Computed values

Formula, Space group, System, Theory, Remark, Result
Fe6O7, C2, -, r2SCAN+U+rVV10, -, atomic volume 10.8 Å³ per atom
TlCu6Pd25S14, Cm, (001) surface, r²SCAN, "on the Pd side of (001), next to Cu and Pd", r²SCAN barrier height E_b for dissociative chemisorption of gaseous H2 0.37 eV; r²SCAN co-adsorption energy of adjacent H2 fragments 0.30 eV; transition-state energy E_TS for dissociative adsorption of H2 (r²SCAN) 0.37 eV
Bi2Sc3Zr3N4, Pnnm, (010) surface, PET-MAD, -, "adsorption energy of intact H2O from a machine-learned potential, with geometries optimized by the same potential -1.14 eV"
MnSn3O8, P2/c, -, r2SCAN+rVV10, -, maximum local magnetic moment 2.46 μB; saturation magnetisation μ_0M_s 0.00 T; energy gain of the FM state over the most stable alternative spin configuration -5 meV per magnetic atom
In4Nb7Mo5O24, Pm, -, r²SCAN, -, shear modulus G 38 GPa; Young modulus 99 GPa
LaSc(BO3)2, R-3, -, r²SCAN, -, atomic volume 11.8 Å³ per atom
cadmium pyroniobate (Cd2Nb2O7), I-42d, -, HSEsol, -, heat of formation -2.24 eV per atom
Gd6WO12, R-3, -, HSE, -, computed bandgap energy 4.39 eV
Hf5N6, C2/m, -, r²SCAN, -, shear modulus G 165 GPa; Young modulus 401 GPa
Ru8H, P-1, -, r²SCAN, -, total magnetic moment per atom 0.00 μ_B/atom
LaY2O4, Cmcm, -, r²SCAN, -, atomic volume 14.8 Å³ per atom
Li3In3Ga2Nb4O8, P3, -, r²SCAN, -, heat of formation -1.96 eV per atom
TbEr3Br6, P2/m, -, r2SCAN+rVV10, -, K_0 18 GPa
NdRh6Sb4, P-6m2, -, r²SCAN, -, ρ 10.31 g/cm3; decomposition energy (negative if stable) -10 meV/atom; DOS at the Fermi level 0.53 per eV per atom
(NH4)2InCl5·H2O, Pnma, -, r2SCAN+rVV10, -, shear modulus G 10 GPa; Young modulus 26 GPa
AcCo2Si2, P21/c, -, r²SCAN, -, K_0 123 GPa